Computed values

Ra₃OsO₇ (P4/mbm) by r2SCAN → V/N 17 A^3/atom
AuSn₃Se₂ (I4/mmm) by r2SCAN+rVV10, with independent particles → thin-film extinction coefficient (k) at λ = 193 nm 1.68, 193 nm refractive index (RI) of the film 0.92
grossular (Ca₃Al₂Si₃O₁₂) by r2SCAN → G-modulus 109 GPa, modulus of elasticity in tension 269 GPa; vs observed: shear modulus = 106.9 GPa (grossular garnet, 300 K, isotropic average)
BaHfN₂ (P4/nmm) by G0W0@r2SCAN (with r2SCAN's spin-orbit coupling added) → computed direct bandgap E_g,dir (G0W0 with SOC) 2.42 eV, computed minimum direct gap minus fundamental gap from G0W0 with spin-orbit coupling 0.00 eV